According to Stillinger-Weber (force field), tetragonal HgZnTe2 (space group P-4m2, tetragonal) (-2.25% uniaxial deformation along [110]) has a volume of 30.8 Å³/atom.